Calculated properties

gas-phase reaction e + SiF2Cl → SiF2 + Cl⁺ + 2e / B2GP-PLYP-D3(BJ)//ωB97X-D3(BJ) (remark: not checked against measurements) / thermochemical threshold at 0 K: 15.52 eV
anatase TiO2 co-doped with 1 Ga substituting for Ti and 1 interstitial H per 8 formula units, lowest-energy configuration found, zero stress, space group P1 / r²SCAN+rVV10 (remark: not checked against measurements) / ECoN(Ga): 6 / greatest distance of any Ga atom from its ideal site: 0.04 Å / greatest distance of any O atom from its ideal site: 0.43 Å / ⟨H–X⟩ bond length: 0.979 Å / shortest nearest-neighbour bond length at H sites: 0.979 Å / ECoN(H): 1
the gas-phase ligand exchange TaF5 + Si2H6 → TaHF4 + SiH3SiH2F / transition-state theory with Eckart tunneling on PBE0-D3(BJ)//ωB97X-D3(BJ) (remark: not checked against measurements) / log10 rate constant (cm3 molecule-1 s-1, 100 °C, high-P limit): -24.0 / log10 rate constant (cm3 molecule-1 s-1, 200 °C, high-P limit): -21.9 / log10 rate constant (cm3 molecule-1 s-1, 300 °C, high-P limit): -20.5 / log10 rate constant (cm3 molecule-1 s-1, 400 °C, high-P limit): -19.5
indium gallium zinc oxide in R3m, Ti at the Zn position, ordered structure, charge state +2, phonon-carrier scattering neglected, defect concentration 1×10²⁰ cm⁻³, directionally averaged / PBEsol (partly with r²SCAN force constants) + T-matrix and Boltzmann transport (remark: the same calculation in r2SCAN missed its lab check on dopants that give free carriers; the defect's scattering is probably a little low; the real, disordered material conducts heat much less well) / phonon thermal conductivity at 200 K: 33.1 W/(m K) / phonon thermal conductivity at 400 K: 14.6 W/(m K) / phonon thermal conductivity at 600 K: 9.36 W/(m K)